DFT results

formula & case & theory & remark & ΔΦ$_{Bn}$ (top interface, vs. stoichiometric interface) [eV] \\
\hline
Mo(110)/wz-Al$_{0.67}$Sc$_{0.33}$N(0001)/Mo(110) heterostructure under short-circuit conditions & 8 cation planes thick, ordered alloy with zigzag chains of the rarer cation, bcc Mo strained to fit the film, single domain, with 1/3 F added for each outermost cation at its top interface, polarized away from the top interface & r²SCAN+rVV10 & not checked against measurements; an interface reacted & 0.03 \\
zero-bias junction of FE HfO$_2$(001) (Pca2_1) with Ti-terminated TiN(111) on both sides & 8 cation planes thick, rock-salt TiN strained to fit the film, abrupt single-domain model, polarization counted from cubic fluorite, with 1/2 O added for each outermost cation at its top interface, polarized toward the top interface & RPBE on r²SCAN+rVV10 geometries & not checked against measurements & -0.35 \\
a shorted capacitor of polar (Pca21) Hf0.5Zr0.5O2 (001) between O-ended RuO2(100) electrodes & 8 cation planes thick, ordered alloy, rutile RuO2 strained to fit the film, abrupt single-domain model, polarization counted from cubic fluorite, with 1/2 O added and 1/2 H added for each outermost cation at its top interface, polarized toward the top interface & RPBE on r²SCAN+rVV10 geometries & not checked against measurements; sensitive to spin; sensitive to spin in the reference capacitor; the reference film became distorted at an interface & 1.59 \\
short-circuited Ru(0001)/Pca2_1-HfO$_2$(111)/Ru(0001) heterostructure & 6 cation planes thick, hcp Ru strained to fit the film, abrupt single-domain model, polarization counted from cubic fluorite, with 1/2 N added for each outermost cation at its top interface, polarized away from the top interface & LDA on r²SCAN+rVV10 geometries & not checked against measurements & 0.32 \\
a shorted capacitor of polar (Pca21) Hf0.5Zr0.5O2 (001) between W(110) electrodes & 8 cation planes thick, ordered alloy, bcc W strained to fit the film, abrupt single-domain model, polarization counted from cubic fluorite, with 1 O added for each outermost cation at its top interface, polarized toward the top interface & r²SCAN+rVV10 & not checked against measurements & -0.62 \\
a shorted capacitor of polar (Pca21) ZrO2 (001) between Ti-ended TiN(111) electrodes & 8 cation planes thick, rock-salt TiN strained to fit the film, abrupt single-domain model, polarization counted from cubic fluorite, with 1/2 N added for each outermost cation at its top interface, polarized away from the top interface & RPBE on r²SCAN+rVV10 geometries & not checked against measurements; a band edge is near the Fermi level in r2SCAN+rVV10, so carriers may spill into the film; electrons in the film probably pin an interface's barrier; a band edge is near the Fermi level in r2SCAN+rVV10, so carriers may spill into the film in the reference capacitor; electrons in the film probably pin an interface's barrier in the reference capacitor & 0.10 \\
short-circuited Mo(110)/Pca2_1-Hf$_{0.5}$Zr$_{0.5}$O$_2$(001)/Mo(110) heterostructure & 8 cation planes thick, ordered alloy, bcc Mo strained to fit the film, abrupt single-domain model, polarization counted from cubic fluorite, with Sr in place of all the outermost cations and 1 O removed for each outermost cation at its top interface, polarized toward the top interface & RPBE on r²SCAN+rVV10 geometries & not checked against measurements; the film became distorted at an interface & 1.10 \\
a shorted capacitor of polar (Pca21) HfO2 (001) between Mo(110) electrodes & 8 cation planes thick, bcc Mo strained to fit the film, abrupt single-domain model, polarization counted from cubic fluorite, with 1/2 O removed and 1/2 N added for each outermost cation at its top interface, polarized away from the top interface & TASK on r²SCAN+rVV10 geometries & not checked against measurements & 0.17 \\
zero-bias junction of w-Al$_{0.67}$Sc$_{0.33}$N(0001) with Ti-terminated TiN(111) on both sides & 8 cation planes thick, ordered alloy with zigzag chains of the rarer cation, rock-salt TiN strained to fit the film, single domain, with Si in place of all the outermost cations at its top interface, polarized away from the top interface & TASK on r²SCAN+rVV10 geometries & not checked against measurements; the electrode is strained by up to 5.6%; an interface reacted; carriers spilled into the film in r2SCAN+rVV10, so barriers and fields reflect a pinned band edge, not the interface & -1.31 \\
(001)-oriented polar orthorhombic Hf$_{0.5}$Zr$_{0.5}$O$_2$ film (space group Pca2_1) between two short-circuited RuAl(110) electrodes & 8 cation planes thick, ordered alloy, CsCl-type RuAl strained to fit the film, abrupt single-domain model, polarization counted from cubic fluorite, with 1 O added for each outermost cation at its top interface, polarized away from the top interface & LDA on r²SCAN+rVV10 geometries & not checked against measurements; an electrode reconstructed & 0.05 \\
a shorted capacitor of polar (Pca21) ZrO2 (001) between Mo(110) electrodes & 8 cation planes thick, bcc Mo strained to fit the film, abrupt single-domain model, polarization counted from cubic fluorite, with 1/2 O removed and 1/2 F added for each outermost cation at its top interface, polarized toward the top interface & PBEsol on r²SCAN+rVV10 geometries & not checked against measurements & 0.20 \\
short-circuited W(110)/Pca2_1-ZrO$_2$(001)/W(110) heterostructure & 8 cation planes thick, bcc W strained to fit the film, abrupt single-domain model, polarization counted from cubic fluorite, with 1/2 O removed and 1/2 F added for each outermost cation at its top interface, polarized away from the top interface & PBEsol on r²SCAN+rVV10 geometries & not checked against measurements & -0.17 \\
a shorted capacitor of polar (Pca21) Hf0.5Zr0.5O2 (111) between Rh(111) electrodes & 6 cation planes thick, ordered alloy, fcc Rh strained to fit the film, abrupt single-domain model, polarization counted from cubic fluorite, with 1/2 H added for each outermost cation at its top interface, polarized toward the top interface & LDA on r²SCAN+rVV10 geometries & not checked against measurements & 0.00 \\
zero-bias junction of FE Hf$_{0.5}$Zr$_{0.5}$O$_2$(001) (Pca2_1) with Ti-terminated TiN(111) on both sides & 8 cation planes thick, ordered alloy, rock-salt TiN strained to fit the film, abrupt single-domain model, polarization counted from cubic fluorite, with W in place of all the outermost cations and 1 O added for each outermost cation at its top interface, polarized away from the top interface & LDA on r²SCAN+rVV10 geometries & not checked against measurements; the film became distorted at an interface; the reference film became distorted at an interface & 1.15 \\
W(110)/wz-Al$_{0.67}$Sc$_{0.33}$N(0001)/W(110) heterostructure under short-circuit conditions & 8 cation planes thick, ordered alloy with zigzag chains of the rarer cation, bcc W strained to fit the film, abrupt single-domain model, with 1/3 N removed for each outermost cation at its top interface, polarized toward the top interface & LDA on r²SCAN+rVV10 geometries & not checked against measurements & -0.34 \\
Pt(111)/wz-Al$_{0.67}$Sc$_{0.33}$N(0001)/Pt(111) heterostructure under short-circuit conditions & 8 cation planes thick, ordered alloy with zigzag chains of the rarer cation, fcc Pt strained to fit the film, abrupt single-domain model, with 1 N removed and 1 O added for each outermost cation at its top interface, polarized toward the top interface & r²SCAN+rVV10 & not checked against measurements; a band edge is near the Fermi level in r2SCAN+rVV10, so carriers may spill into the film & -2.33 \\